First-principles data

At the PBEsol on HSE06 geometries level, interstitial O (charge -2; 0.8 Å into the amorphous In3GaZn2O8 from the interface; nearest its centre are O at 0.0 Å, Zn at 2.0 Å and Zn at 2.0 Å) in a stack of amorphous HfO2 on an amorphous In3GaZn2O8 substrate (remark: atoms' shifts narrowly missed their lab check; one small model of the interface; includes a wider rearrangement of the stack) shows a defect-induced initial-state Zn 2p binding-energy shift for one atom 2.0 Å from the defect center (lower-valued of 2 site types at that distance) of -0.69 eV, a change in Zn 2p binding energy on introducing the defect (initial-state model, single atom, higher in value of 2 kinds of site 2.0 Å from the defect centre) of -0.10 eV, a defect-induced initial-state ΔEB(In 3d) for one atom at a distance of 2.1 Å from the defect center of -0.08 eV, a defect-induced initial-state ΔEB(In 3d) for one atom at a distance of 2.3 Å from the defect center of -0.23 eV, a defect-induced initial-state ΔEB(O 1s) for one atom at a distance of 2.6 Å from the defect center of -1.05 eV and a defect-induced initial-state ΔEB(O 1s) for one atom at a distance of 2.7 Å from the defect center of -0.41 eV.